amorphous SiO2 with 4.1 OH/nm², reaction O-H* + Mo(NtBu)2(NMe2)2 → O-Mo(NtBu)(NHtBu)(NMe2)2* (Mo(NtBu)2(NMe2)2 = bis(tert-butylimido)bis(dimethylamido)molybdenum), lateral cell area 1.45 nm², under 10 Pa of gas by transition-state theory on r2SCAN+rVV10 (remark: this method missed its lab check on sticking probabilities; a lower path may exist; one patch of a glass that a learned potential made; the adsorbed and transition states count from slightly different forms of the surface; the reference surface relaxed to a lower form; the slab has a lower form; with estimated vibrations) → log10 A (s⁻¹), reaction from the adsorbed state, 250 °C 9.3, log10 of the rate constant from the adsorbed state in s⁻¹ at 250 °C 8.7